DFT results

1. cubic perovskite BaNbO₃ (No. 221), germanium-for-niobium substitution, on 1 of 8 sublattice sites: r2SCAN (remark: doubtful) substitutional energy 4.4 eV
2. orthorhombic Ba₃Ir₄Ge₁₆ (No. 69), calcium-for-barium substitution (18-fold site), on 1 of 6 sublattice sites: r2SCAN substitutional energy 0.8 eV
3. orthorhombic iron monoaluminide (No. 74): r²SCAN+rVV10 formation energy from the elements -0.2 eV per atom; vs experiment: FeAl (B2, Pm-3m): formation enthalpy = -12.2 kcal/mol
4. tetragonal BeCdHg₆Se₈ (No. 111), neutral hydrogen in an interstitial position, 32-atom cell, chemical potentials of the pure elements: HSE06 (remark: doubtful: it includes the strain energy of another functional's geometry) E_f 1.5 eV